{"formula": "5-layer WSe2 with AbA BcB AbA BcB AbA stacking", "case": "stacking listed bottom to top, anions in uppercase", "xc": "optB86b-vdW", "remark": "not checked against measurements; sensitive to the choice of valence shells", "interlayer E_bind (per interface) [meV/Å²]": 24.83}